Calculated properties

- amorphous phase of In-Ga-Zn-O with 1:3:6 cation stoichiometry, O atom (bonded to 4 Zn; 2.70 Å from the defect) at interstitial H (charge -1; as H on metal; nearest metals Zn at 1.7 Å, Zn at 1.7 Å, Zn at 3.1 Å, Zn at 3.1 Å and Zn at 3.3 Å): HSE06 on r2SCAN geometries (remark: such values missed their lab check; a learned potential made the glass; usually not the lowest form at this charge) ¹⁷O NMR quadrupolar coupling parameter C_Q 2.40 MHz
- SiH(CH3)3 adsorbed on Ru(0001) precovered with 5.9 CH3 per nm², 1.02 nm² cell: RPBE//rev-vdW-DF2 (remark: the same calculation in rev-vdW-DF2 missed its lab check on clean surfaces; an adsorbed state may be short-lived) adsorbate binding energy (negative = attractive) 0.40 eV
- α-cristobalite SiO2(101) slab bearing 4.9 single silanols (≡Si-OH) per square nanometer of surface, band of the O-H stretch of hydrogen-bonded OH bonded to Si (one mode per cell) at the reacting site after the step O-MoOCl3* + H2O → O-MoOCl2(OH)* + HCl (earlier: MoOCl4 binds at O-H and loses Cl as HCl), 1.6 nm² surface cell: DFT (PBEsol) (remark: not checked against measurements; the product may have lower forms; rough, from few k-points) IIR per cell (in-plane, x + y) 1200 km/mol
- amorphous phase of In-Ga-Zn-O with 1:1:2 cation stoichiometry, Zn atom (bonded to 4 O; 3.35 Å from the defect) at interstitial H (charge -1; as a hydroxyl; nearest metals Zn at 2.5 Å, Ga at 2.5 Å, Zn at 2.6 Å, Ga at 2.7 Å and Zn at 2.8 Å): LAK on r2SCAN geometries (remark: such values missed their lab check; a learned potential made the glass; metals trap two of the electrons, and in HSE06 such forms are almost never as stable as charge +1; includes a lasting rearrangement of the glass) ⁶⁷Zn quadrupolar coupling constant C_Q -20.4 MHz
- CuAl2 (I4/mcm, tetragonal), Mo randomly substituted for Al, Al-site fraction 9%, overall site fraction 6.2/100: DFT (PBEsol) theoretical density 5.05 g/cm³, volumetric strain with respect to the ideal crystal with an equal number of sites (error bar of at least 0.5 percentage points) -1.3 %
- WSi2 (I4/mmm), Sc on W's site: optB86b-vdW on r2SCAN geometries (remark: not checked against measurements; may not be converged with the cell's size) defect formation energy of dissolved Sc, chemical potentials fixed by bulk Sc and bulk W 0.64 eV
- hydroxylated monoclinic HfO2(001), with 7.6 bridging OH per nm², band of the Hf-Cl stretch of Cl bonded to Hf (the lower in wavenumber of 2 such; one mode per cell) at the reacting site before the step O-H* + O-HfCl3* → (O)2HfCl2* + HCl (earlier: HfCl4 binds at O-H and loses Cl as HCl; one surface proton had also moved), 1.1 nm² cell: DFT (PBEsol) (remark: not checked against measurements; less sure, as it couples to atoms that were held) IR band intensity per simulation cell (electric field along the surface normal) 8.8 km/mol
- SiH(CH3)3* dissociation into SiH(CH3)2* and CH3* on F-precovered Ir(111) (11.6 F/nm²), supercell area of 1.03 nm²: harmonic transition-state theory on optB88-vdW//rev-vdW-DF2 (remark: the same calculation in rev-vdW-DF2 missed its lab check on clean surfaces' barriers; an adsorbed state may be short-lived; only an estimate, as no saddle converged; may be too fast, as any rise to the separated fragments isn't counted) log₁₀ of the forward rate constant kf (s⁻¹) at 200 °C 2.6, log₁₀ of the forward rate constant kf (s⁻¹) at 300 °C 4.1, log₁₀ of the forward rate constant kf (s⁻¹) at 400 °C 5.1
- amorphous Si2N2O surface with 1.7 NH2/nm², 3.4 OH/nm² and 3.4 NH/nm², etch step (*NH)2(*O)Si(OH) + HF(g) + HF(g) → (*NH)2(*O)SiF + HF(g) + H2O(g) (HF replacing OH, with a second HF as the proton's relay), attack on the 1.62 Å bond of the Si with pre-reaction bonds to O (1.62, 1.66 Å) and N (1.70, 1.73 Å), in a cell of 1.18 nm²: RPBE//r2SCAN+rVV10 (remark: not checked against measurements; one patch of a glass that a learned potential made; one site of one small amorphous model; the surface is metastable, as it has a lower form) total binding energy of the two coadsorbed reactants relative to the free molecules and surface (negative if bound) -0.98 eV
- a-Ga2O3, O atom (bonded to 3 Ga at 1.83 to 1.98 Å), melt-quench model no. 6, without defects: r2SCAN with semicore states (remark: such values missed their lab check; a learned potential made the glass) ¹⁷O NMR quadrupolar coupling parameter C_Q 5.83 MHz
- the transition state of the gas-phase protolysis NbF5 + HBr → NbBrF4 + HF, singlet path: ωB97X-D3(BJ) bond-forming H···F distance 1.23 Å, Mayer bond order between the bond-forming H and F atoms 0.35
- B4C (Cm, monoclinic), Pd interstitial: r2SCAN with HSE06 band edges (remark: a lower state may be missing; such peaks were too low in GaN) PL band maximum ħω_max for radiative capture of a CBM electron in charge state +1 2.71 eV
- bare (-111) surface of monoclinic ZrO2, reaction Zr(SCH3)2* + CH3SH(g) → Zr(SCH3)3* + H* (on O) at a top Zr atom (originally bonded to 6 O), 1.33 nm² supercell: ωB97M-V//r2SCAN+rVV10 (remark: not checked against measurements; a state may be metastable) ligand-uptake reaction energy 0.25 eV
- vacuum-separated ZrO2 (001) slab containing 6 cation planes and constructed from the non-centrosymmetric orthorhombic structure (space group Pca2_1), polar axis c, 1×2 cell, 2 OH⁻ on the positive face and 2 H⁺ on the negative face, doped with 1 Sn for Zr per 53 Å² cell, dopants in the middle layers: r2SCAN on r2SCAN+rVV10 geometries (remark: not checked against measurements) solution energy (taking up rutile SnO2 and giving off monoclinic ZrO2) 0.422 eV per Sn
- antipolar Pbca-Hf0.25Zr0.75O2 with 6.25% of the host cations replaced by yttrium and 1.56% of the oxygen sites left vacant to compensate, zero pressure, one Zr23Hf7Y2O63 SQS: DFT-LDA pseudocubic short-axis length 4.994 Å, bpc (apc ≤ bpc ≤ cpc) 5.052 Å, largest of the three pseudocubic cell lengths 5.213 Å
- rearranged form of amorphous Al2O3 with F, one impact of a neutral 5 eV H atom, incident along the normal, aimed at a point 0.1 Å from the highest Al atom, on a line that passes 0.84 Å from F 1.3 Å above the top and 0.10 Å from Al at the top, slab at 0 K: r2SCAN molecular dynamics (remark: one trajectory, not a mean; a learned potential made the glass) max. recoil energy (target F atoms) 0.25 eV